Simulation summary

amorphous In-Ga-Zn-O (In:Ga:Zn = 5:1:6), O atom (bonded to 1 In and 3 Zn; 2.83 Å from the defect) at an O vacancy with one H 2.5 Å away (charge -1; as H on metal; the missing O was bonded to 2 In and 2 Zn; the metals nearest to the vacant site are In at 1.6 Å, In at 1.9 Å, In at 2.5 Å, Zn at 2.5 Å and Zn at 2.8 Å)
functional: HSE06 on r²SCAN geometries
remark: such values missed their lab check; a learned potential made the glass; it may ionize in a larger cell; metals trap two of the electrons, and in HSE06 such forms are almost never as stable as charge +1; includes a lasting rearrangement of the glass
quadrupole coupling C_Q of ¹⁷O: 1.60 MHz

β-gallium sesquioxide (space group C2/m), vacancy–nitrogen defect pair (Vac_Ga–N_O), Ga site with 4 O neighbours at a mean 1.84 Å and O site with 3 Ga neighbours at a mean 1.87 Å, magnetic moment 1 μ_B at q = -1 and 0 μ_B at q = -2, metastable configuration at q = -2
functional: DFT-r2SCAN
remark: one charge is never the lowest (negative U); a lower electronic state was found; the host also self-traps holes; such values missed their lab check
emission width at 0 K (hole capture at charge -2): 0.48 eV